Calculated properties

formula & symmetry & system & method & result \\
\hline
YIrPtSi2 & P4/nmm, no. 129 & - & optB88-vdW & density of states within about 0.2 eV of the Fermi level 0.314 states/eV per atom \\
Ra2LuMoO6 & Fm-3m, no. 225 & - & DFT (PBEsol) & density of states within about 0.2 eV of the Fermi level 0.349 states/eV per atom; shear modulus (Hill average) 89.39 GPa; Young's modulus (Hill average) 224.7 GPa; elastic constant C11 295.8 GPa; elastic constant C12 83.10 GPa; elastic constant C44 79.58 GPa \\
TaRh2 (001) & Cmcm, no. 63 & d_slab = 9.7 Å & DFT-LDA & density of states within about 0.2 eV of the Fermi level 0.698 states/eV per atom \\
La4HfAs5 & I4, no. 79 & - & MS1 & density of states within about 0.2 eV of the Fermi level 0.234 states/eV per atom \\
Nb6Mo5Cu (001) & Immm, no. 71 & d_slab = 6.7 Å & BEEF-vdW & density of states within about 0.2 eV of the Fermi level 1.157 states/eV per atom \\
Hf3N (11-20) & P6322, no. 182 & d_slab = 8.3 Å & DFT (PBEsol) & density of states within about 0.2 eV of the Fermi level 1.094 states/eV per atom \\
IrRhZn4Si2 & - & slab model of the (11-20) surface, ~8 Å thick, outermost Ir replaced by Ru & hybrid DFT (HSE06) & density of states within about 0.2 eV of the Fermi level 0.412 states/eV per atom \\
Sc4Zn & I4/mmm & (101) surface, 6.4 Å film & DFT (PBEsol) & density of states within about 0.2 eV of the Fermi level 1.922 states/eV per atom \\